Computed values

Ge<sub>2</sub>SSe, sheet, -1% biaxial strain in its plane by PBE -> lowest optical phonon at the zone centre (negative if imaginary) 52.48 cm⁻¹
t-HfO<sub>2</sub> by LDA -> lowest optical phonon at the zone centre (negative if imaginary) 109.3 cm⁻¹, mean electronic relative permittivity 5.170; vs experimental value: HfO2 (phase not stated): electronic permittivity = 4 (refractive index squared)
tetragonal Na<sub>2</sub>Si<sub>2</sub>O<sub>5</sub> [P4/mmm, No. 123] by SevenNet-l3i5 (machine-learned potential) -> lowest optical phonon at the zone centre (negative if imaginary) 179.3 cm⁻¹
hexagonal NaSrP [P-62m, No. 189], +1% biaxial strain in the (0001) plane, other dimensions held by PET-MAD-S 1.6 (machine-learned potential) -> lowest optical phonon at the zone centre (negative if imaginary) 87.54 cm⁻¹
orthorhombic Ni<sub>2</sub>GeSi [Pmn2<sub>1</sub>, No. 31] by SevenNet-0 (machine-learned potential) -> lowest optical phonon at the zone centre (negative if imaginary) 91.68 cm⁻¹
rhombohedral LaTiRu<sub>2</sub>O<sub>6</sub> [R3, No. 146] by MACE-MPA-0 (machine-learned potential) -> lowest optical phonon at the zone centre (negative if imaginary) 94.52 cm⁻¹
orthorhombic Ga<sub>2</sub>AlN<sub>3</sub> [Imm2, No. 44], +2% uniaxial strain along [010] by PBEsol -> lowest optical phonon at the zone centre (negative if imaginary) 176.4 cm⁻¹, mean electronic relative permittivity 5.486, long-wavelength refractive index (mean over directions) 2.342
MgTe [P6422] by PBE -> lowest optical phonon at the zone centre (negative if imaginary) 27.13 cm⁻¹
orthorhombic InGaAlSb<sub>3</sub> [Imm2, No. 44], +4.5% shear strain between [010] and [100] by PET-OMat-S (machine-learned potential) -> lowest optical phonon at the zone centre (negative if imaginary) 43.18 cm⁻¹
orthorhombic CdHgZnSe<sub>3</sub> [Imm2, No. 44] by SevenNet-l3i5 (machine-learned potential) -> lowest optical phonon at the zone centre (negative if imaginary) 29.36 cm⁻¹
Al2Cu [P-3m1] by r²SCAN -> lowest optical phonon at the zone centre (negative if imaginary) 164.8 cm⁻¹
cubic SrTiO<sub>3</sub> [Pm-3m, No. 221], +4.5% biaxial strain in the (001) plane by PET-OMat-S (machine-learned potential) -> lowest optical phonon at the zone centre (negative if imaginary) -305.3 cm⁻¹
wurtzite InP by PBEsol -> lowest optical phonon at the zone centre (negative if imaginary) 50.01 cm⁻¹
monoclinic PtPdNi<sub>2</sub>Ge<sub>4</sub> [Pm, No. 6] by SevenNet-0 (machine-learned potential) -> lowest optical phonon at the zone centre (negative if imaginary) 58.41 cm⁻¹
cubic PtCu<sub>3</sub> [Pm-3m, No. 221] by optB88-vdW -> lowest optical phonon at the zone centre (negative if imaginary) 128.8 cm⁻¹
orthorhombic Ru<sub>4</sub>RhCo<sub>3</sub> [Pmm2, No. 25] by SevenNet-l3i5 (machine-learned potential) -> lowest optical phonon at the zone centre (negative if imaginary) 66.88 cm⁻¹
AlGa2BN4 [Pm] by PBE -> lowest optical phonon at the zone centre (negative if imaginary) -125.7 cm⁻¹
rocksalt RbH, -0.75% biaxial strain in the (001) plane by PET-MAD-S 1.6 (machine-learned potential) -> lowest optical phonon at the zone centre (negative if imaginary) 430.7 cm⁻¹
hexagonal MoSSe [P-6m2, No. 187] by PBE+D3(BJ) -> lowest optical phonon at the zone centre (negative if imaginary) 34.04 cm⁻¹
monoclinic Sc<sub>5</sub>GaN<sub>6</sub> [P2/m, No. 10] by PET-MAD-S 1.6 (machine-learned potential) -> lowest optical phonon at the zone centre (negative if imaginary) 79.34 cm⁻¹
Ge3Si [C2/m], -2% biaxial strain in the (001) plane by GFN1-xTB (tight binding) -> lowest optical phonon at the zone centre (negative if imaginary) 46.45 cm⁻¹
rhombohedral CaHgF<sub>2</sub>I<sub>2</sub> [R-3m, No. 166] by PET-MAD-S 1.6+D3(BJ) (machine-learned potential) -> lowest optical phonon at the zone centre (negative if imaginary) -32.13 cm⁻¹
sulvanite-type Cu<sub>3</sub>TaSe<sub>4</sub>, +0.8% uniaxial strain along [111] by PBEsol -> lowest optical phonon at the zone centre (negative if imaginary) 74.50 cm⁻¹, mean electronic relative permittivity 7.483, long-wavelength refractive index (mean over directions) 2.736, birefringence (extraordinary less ordinary index) 0.008
orthorhombic NiCuBC [Amm2, No. 38] by PET-OMat-S (machine-learned potential) -> lowest optical phonon at the zone centre (negative if imaginary) 135.2 cm⁻¹